{"formula": "CH3OH adsorbed on Ir(111) precovered with 2.9 CH2CHCH2 per nm²", "case": "1.03 nm² cell", "xc": "r²SCAN+rVV10//rev-vdW-DF2", "remark": "the same calculation in rev-vdW-DF2 missed its lab check on clean surfaces; it binds differently on the clean surface", "adsorption energy difference from the bare surface (positive if weaker) [eV]": 0.29}
{"formula": "initially bare monoclinic WO3(001), after replacing 1.8 O per nm² by 2 F each", "case": "1.08 nm² cell", "xc": "rev-vdW-DF2//r²SCAN+rVV10", "vacuum-level shift ΔE_vac from the unmodified surface, with the slab-interior potential as reference [eV]": 0.65}
{"formula": "rock salt GaN with P on 4.17% of the anion sites", "case": "no external stress, supercell composition Ga₄₈P₂N₄₆", "xc": "r²SCAN+rVV10", "Q_Bader(Ga), mean [e]": 1.66, "Q_Bader(N), mean [e]": -1.69, "Q_Bader(P), mean [e]": -1.05}
{"formula": "beta-Ga₂O₃", "case": "Zr_Ga–Be_Ga complex, most stable geometry for each charge state", "xc": "DD-r²SCAN", "remark": "the supercell may bias an open shell's anisotropy; not checked against measurements", "∂E^f/∂ε_biax, (001) plane, tensile ε > 0, q = +1, EF = VBM [meV/%]": -9, "slope of defect formation energy vs. tensile strain, uniaxial stress along [100], charge +1, Fermi level at the valence band edge [meV/%]": 0}
{"formula": "gaseous La(OEt)3", "case": "name: triethoxolanthanum", "xc": "binary-encounter-Bethe (BEB) theory on G0W0 levels//ωB97X-D3(BJ)", "remark": "not checked against measurements", "total cross section for ionization by electron impact at 10 eV [Å²]": 0.356, "total cross section for ionization by electron impact at 12 eV [Å²]": 1.70, "total cross section for ionization by electron impact at 15 eV [Å²]": 4.77, "total cross section for ionization by electron impact at 20 eV [Å²]": 11.2, "total cross section for ionization by electron impact at 30 eV [Å²]": 20.4, "total cross section for ionization by electron impact at 50 eV [Å²]": 28.3}
{"formula": "Zr(NEtMe)4 adsorbed on bare TiN(111), ending in Ti", "case": "coverage 0.68 per nm², intact", "xc": "r²SCAN+rVV10", "remark": "the slab's magnetism is unchecked; the slab's magnetism is probably much exaggerated; at best metastable, as a reacted form is lower in r2SCAN+rVV10", "surface distortion energy [eV]": 0.15, "energy cost of distorting the adsorbate from its free geometry to its adsorbed geometry [eV]": 1.66, "interaction energy of adsorbate and substrate frozen in their adsorbed geometries [eV]": -5.31, "dispersion component of the adsorption energy from the nonlocal correlation functional [eV]": -1.38}
{"formula": "amorphous multicomponent oxide with In, Ga and Zn cations in a mole ratio of 10:1:1", "case": "H atom (neighbours Ga at 1.59 Å (which has 3 O), Ga at 1.92 Å (4 O); nearest O at 2.36 and 2.48 Å) at an O vacancy holding two H (charge 0; as two H on metals; the missing O was bonded to 2 Ga and 1 Zn; nearest metals Ga at 1.6 Å, Ga at 2.1 Å, Zn at 2.1 Å, Ga at 3.2 Å and In at 3.5 Å)", "xc": "HSE06 on r²SCAN geometries", "remark": "such values missed their lab check, which had only other elements; a learned potential made the glass; includes a lasting rearrangement of the glass", "C_Q (e²qQ/h) of ²H [MHz]": 0.087, "ηQ": 0.12}
{"formula": "amorphous Ga-Zn-O with Ga:Zn = 1:2", "case": "Zn atom (bonded to 4 O; 2.72 Å from the defect) at interstitial H (charge -1; as a hydroxyl; nearest metals Zn at 2.5 Å, Ga at 2.5 Å, Zn at 2.6 Å, Zn at 2.7 Å and Zn at 3.0 Å)", "xc": "r2SCAN meta-GGA", "remark": "not checked against measurements; a learned potential made the glass; metals trap two of the electrons, and in HSE06 such forms are almost never as stable as charge +1; includes a lasting rearrangement of the glass; without the cell's charged background, about 0.2 eV higher per unit of positive charge; with the core hole its sign may differ", "initial-state Zn 1s core-level shift (CLS) from the mean Zn binding energy in the defect-free film [eV]": -0.13, "change in the atom's initial-state Zn 1s binding energy on introducing the defect [eV]": 0.38}